DFT results

According to r²SCAN+rVV10, O3 on rutile TiO2(110) with a fluorinated surface of 5.2 terminal and 5.2 bridging F per nm² (molecularly adsorbed at 0.87 per nm²) (remark: the surface is metastable, as it has a lower form) has a nearest nonbonded approach of adsorbate O to surface F of 2.79 Å and a largest Δd(O-O) on adsorption of 0.001 Å.